Calculated properties

Ag2 Ca1 (space group Imma), orientation-averaged, single crystal, diffuse surface scattering (p = 0) | RPBE + a Boltzmann size-effect model (remark: not checked against measurements; its bulk resistivity comes from a calculation that missed its lab check) | electrical resistivity as a 5 nm thin film at 295 K 23.7 μΩ-cm | electrical resistivity as a 10 nm thin film at 295 K 16.6 μΩ-cm | electrical resistivity as a 20 nm thin film at 295 K 12.6 μΩ-cm | electrical resistivity as a 50 nm thin film at 295 K 10.0 μΩ-cm
gas-phase protolysis TiH2CpCl + H2 → TiH3Cp + HCl | collision-limit rate theory on PBE0-D3(BJ)//ωB97X-D3(BJ) (remark: the same calculation in ωB97M-V missed its lab check on rates; no saddle was found, and the real rate may be far lower) | log10 of an upper limit on the rate constant (cm³ molecule⁻¹ s⁻¹) at 100 °C in the high-pressure limit -36.4 | log10 of an upper limit on the rate constant (cm³ molecule⁻¹ s⁻¹) at 200 °C in the high-pressure limit -30.3 | log10 of an upper limit on the rate constant (cm³ molecule⁻¹ s⁻¹) at 300 °C in the high-pressure limit -26.3 | log10 of an upper limit on the rate constant (cm³ molecule⁻¹ s⁻¹) at 400 °C in the high-pressure limit -23.5
hydroxylated monoclinic HfO2(-111), with 2.3 terminal OH and 2.3 bridging OH per nm², band of the twist of CH2 bonded to two C (mixed with the twist of CH2 bonded to C and Si; one mode per cell) at the reacting site after the step O-H* + Si(nPr)Cl3 → O-Si(nPr)Cl2* + HCl, 1.3 nm² cell | r²SCAN+rVV10 (remark: such values missed their lab check in r2SCAN+rVV10; the product may have lower forms) | harmonic frequency 1325 cm⁻¹ | harmonic freq. (deuterated, H → D) 973 cm⁻¹
zinc-blende GaAs (space group F-43m), S on As's site next to Sn on Ga's site, charge 0, atom: S with 3 Ga at 2.36 to 2.37 Å, part of the defect | PBEsol ΔSCF on r²SCAN geometries (remark: such values missed their lab check, which had only other elements; one k-point can split like atoms by about 0.3 eV) | S 2p binding energy minus that of sulfur substituting for arsenic in charge state +1 -1.09 eV
wurtzite ZnO (0001) slab model (space group P63mc, 7 cation layers, no substrate), 2×2 cell, with 2 × (OH⁻ added on the positive face and H⁺ added on the negative face), doped with 1 In for Zn and 1 N for O per 36 Å² cell, dopants in the outermost cation layer at the polarization's positive face | LDA on r²SCAN+rVV10 geometries (remark: not checked against measurements; sensitive to the arrangement of H) | change in vacuum-level offset upon doping (positive-polarization face minus negative-polarization face) 1.27 eV
quartz-type germanium dioxide, fluorine-fluorine pair (F_O–F_O), charge +1, spin 1/2, about C1 symmetry, nucleus: F with 1 Ge at 1.79 Å, part of the defect, 2.18 Å from the atom with the most spin | PBEsol on HSE06 geometries (remark: this charge is never the stable one) | spin density integrated over the atom's Voronoi cell 0.105 electrons
pristine (111) facet of Pt, ordered monolayer of the thiol C6H5F9S (R-SH → RS* + ½ H2, R = 1H,1H,2H,2H-perfluorohexyl), Γ = 2.5 molecules nm⁻², 1/cell | optB88-vdW on rev-vdW-DF2 geometries (remark: not checked against measurements) | grafting energy per molecule from the vapour onto the ungrafted surface (favourable when negative) -2.31 eV
β-silicon nitride, vacancy-hydrogen pair (Vac_N–H_i), N sublattice position coordinated by 3 Si atoms, mean separation 1.73 Å, total spin magnetization 1 μB (charge state +1), 0 μB (charge state 0), metastable state of the +1 defect | HSE (remark: one charge is never the lowest (negative U)) | E(+1/0) - E_VBM 0.77 eV | donor ionization energy (+1/0) 5.00 eV